Crystal & Space group & Case & Functional & Remark & Result & expt. \\
\hline
WC-type NbN & - & - & AM05 & - & C33 810.5 GPa; C44 231.9 GPa & - \\
spinel Y2CdS4 & - & under an applied pressure of 1.5 GPa & DFT-PBEsol & doubtful & average high-frequency dielectric constant 6.512; long-wavelength index of refraction (isotropic average) 2.552 & - \\
ordered WS1.5Se0.5 & - & 2D slab & DFT-PBEsol & doubtful & valence band maximum below the vacuum level 5.4 eV & - \\
Pt & Fm-3m & - & SevenNet-l3i5 (machine-learned potential) & - & bulk modulus K 248 GPa & bulk modulus 278 GPa (compressibility) \\
ReAg & Cmmm, no. 65 & - & vdW-DF2 & - & atomic volume 18 Å³/atom & - \\
RbP2BiSe6 & P2_1, no. 4 & - & HSE06@PBE & - & calculated Eg^dir 2.741 eV & - \\
RuNbN2 & P4/mmm & on the lattice of TaNbN2 & revTPSS & - & near-Fermi-level density of states (DOS, window half-width ≈ 0.2 eV) 0.528 states/eV per atom; mean Fermi velocity ⟨vF⟩ 4.058 10⁵ m/s & - \\
fluorite-type PtAl2 & Fm-3m & - & DFT-PBEsol & - & C44 45.93 GPa & - \\